DFT results

r2SCAN predicts that Sn2Al3RhSc3(10-10) surface (P-62m) (18.0 Å film) has a work function of 3.79 eV.
r2SCAN+SOC gives the (110) surface of V2Mo (I4/mmm) (10.6 Å film) a work function of 4.75 eV.
optPBE-vdW gives a film with its surfaces parallel to the (001) planes of In5Ir2 (about 11 Å thick, with La for the outermost In) a work function of 4.22 eV.
r2SCAN+D3(BJ) gives Al2ZnW(100) surface (I-4m2) (5.5 Å film) a work function of 4.43 eV.
HISS predicts that AlHf4P(100) surface (I422) (6.5 Å film) has a work function of 3.04 eV.
HSE06 predicts that CoLaGeN(100) surface (P4/nmm) (5.7 Å film) has a work function of 2.77 eV.
HSE12 gives the (110) surface of Rh5Ni (P4/mmm) (7.5 Å film) a work function of 5.19 eV.
PBEsol gives CoZr2Ge(110) surface (P2_1/m) (9.0 Å film) a work function of 4.53 eV.
BEEF-vdW predicts that Cu5Pd4(110) surface (I4/mmm) (11.3 Å film) has a work function of 4.98 eV.
PBEsol predicts that a film with its surfaces parallel to the (010) planes of RuMo2Nb3 (about 14 Å thick ({110} on the underlying cubic axes), with Pt for the outermost Ru) has a work function of 4.50 eV.
PBEsol predicts that CrMoWC3(11-20) surface (P3m1) (4.3 Å film) has a work function of 4.43 eV.
rev-vdW-DF2 predicts that Al5PdRh4(110) surface (P4/mmm) (8.3 Å film) has a work function of 4.99 eV.
PBEsol predicts that Mo6WTa5(001) surface (Immm) (20.3 Å film) has a work function of 4.65 eV.
BEEF-vdW gives Ir3ZrMg2(010) surface (Cmmm) (13.4 Å film) a work function of 4.63 eV.
r2SCAN+rVV10 predicts that a neutral Se vacancy in a sheet of GaNi5Se2 (32-atom cell) (remark: doubtful) has a work function of 5.09 eV.
HSE06 gives a (0001) film of TaRh3 (about 11 Å thick, with Ni for the outermost Rh) a work function of 4.76 eV.
PBEsol gives ZnCuHf(11-20) surface (P-6m2) (6.4 Å film) a work function of 4.50 eV.
rev-vdW-DF2 gives a two-dimensional structure of ZrSeTe (C2/m) (1 layer) a work function of 5.16 eV.
r2SCAN predicts that MoNb5(010) surface (Cmmm) (13.7 Å film) has a work function of 4.57 eV.
PBEsol predicts that Mn(001) surface (Pm-3n) (11.5 Å film) (remark: doubtful) has a work function of 3.88 eV. In experiments on Mn (I-43m), the work function is 3.8 eV (photoelectric).
MGGAC predicts that RuNbGe(11-20) surface (P-6m2) (6.4 Å film) has a work function of 4.62 eV.
BEEF-vdW gives MoTaO4(100) surface (Cmmm) (13.9 Å film) a work function of 4.64 eV.
HSE06 predicts that SnPtMg2(11-20) surface (P6_3/mmc) (11.5 Å film) has a work function of 4.17 eV.
LDA gives AlZn2Ca4(10-11) surface (R-3m) (8.7 Å film) a work function of 2.70 eV.
vdW-DF-cx predicts that In2AuPd8(110) surface (C2/m) (7.7 Å film) has a work function of 4.58 eV.
HSE06 predicts that the (10-10) surface of SrAu2AgAl2 (P-3m1) (11.5 Å film) has a work function of 4.22 eV.
r2SCAN+rVV10 gives the (010) surface of InAuNiSn (C2/m) (10.3 Å film) a work function of 4.62 eV.
HSE06 gives beta′-Cu4Ti(100) surface (8.7 Å film) a work function of 4.47 eV.
PBEsol predicts that ZnCa3(010) surface (Pnma) (5.0 Å film) has a work function of 2.56 eV.
AM05 gives a (001) film of SrCa4Au2 (about 8 Å thick (on the ordered crystal's own axes), with Y for the outermost Ca) a work function of 1.57 eV.
HSE06 predicts that ZrSi2(100) surface (Cmcm) (5.5 Å film) has a work function of 4.45 eV. Experimentally, ZrSi2 (Cmcm) has a work function of 3.8 eV (298 K).
r2SCAN+D4 predicts that InAg2(100) surface (Pnma) (11.9 Å film) has a work function of 4.30 eV.